compound & space group & case & method & remark & result & observed \\
\hline
PtCoCu2Al4 & I4/mmm & - & DFT (PBEsol) & doubtful: two programs disagree under PBEsol & refractive index at a wavelength of 193 nm 1.480 & - \\
tetragonal Sc₂NiPtCu₂Sn₂ & P4̄m2 & - & r2SCAN meta-GGA & - & refractive index at a wavelength of 193 nm 1.549; optical constant k at λ = 193 nm 2.442 & - \\
orthorhombic Zn₂HfO₄ & Pbam & - & DFT (PBEsol) & - & refractive index at a wavelength of 193 nm 2.103; optical constant k at λ = 193 nm 1.477; n_∞ (orientational average) 2.155 & - \\
cubic ZrAuIn & F4̄3m & - & DFT (PBEsol) & doubtful: two programs disagree under PBEsol & refractive index at a wavelength of 193 nm 1.193 & - \\
beta-cristobalite-type GeO2 & I-42d & - & r2SCAN meta-GGA & doubtful: two programs disagree under PBEsol & refractive index at a wavelength of 193 nm 1.934; optical constant k at λ = 193 nm 0.532 & GeO2 (amorphous): refractive index = 1.571 \\
tetragonal Ca₄SnTe₅ & I4/mmm & - & DFT (PBEsol) & - & refractive index at a wavelength of 193 nm 1.348; optical constant k at λ = 193 nm 2.136 & - \\
orthorhombic SnZnTe₂ & Pmmn & - & rev-vdW-DF2 & - & refractive index at a wavelength of 193 nm 1.217; optical constant k at λ = 193 nm 2.252 & - \\
2H-SiC & - & C-site S (S_C), 1/18 substitution & DFT (PBEsol) & doubtful & refractive index at a wavelength of 193 nm 3.355 & - \\
tetragonal HfGeO₄ & P4/nbm & - & r2SCAN meta-GGA & doubtful: two programs disagree under PBEsol & refractive index at a wavelength of 193 nm 2.637; optical constant k at λ = 193 nm 0.684 & - \\
Zr2SeS & Pc & - & mTASK & doubtful & refractive index at a wavelength of 193 nm 2.282; optical constant k at λ = 193 nm 1.722 & - \\
PdCuSn & P4/nmm & - & DFT (PBEsol) & doubtful: two programs disagree under PBEsol & refractive index at a wavelength of 193 nm 1.095 & - \\
rhombohedral CsKOs₂F₁₂ & R3̄m & - & DFT (PBEsol) & doubtful: two programs disagree under PBEsol & refractive index at a wavelength of 193 nm 1.488 & - \\
B2 RuAl & - & - & DFT (PBEsol) & - & refractive index at a wavelength of 193 nm 2.811; optical constant k at λ = 193 nm 1.022 & - \\
hexagonal CaSb & P6₃/mmc & - & r2SCAN meta-GGA & - & refractive index at a wavelength of 193 nm 1.648; optical constant k at λ = 193 nm 2.060 & - \\
cubic SrAu₄In & F4̄3m & Sr-site K (K_Sr), doped with 25% potassium & DFT (PBEsol) & doubtful: two programs disagree under PBEsol & refractive index at a wavelength of 193 nm 1.288 & - \\
cubic MgZrRhGa & F4̄3m & - & MS0 & - & refractive index at a wavelength of 193 nm 1.315; optical constant k at λ = 193 nm 2.062 & - \\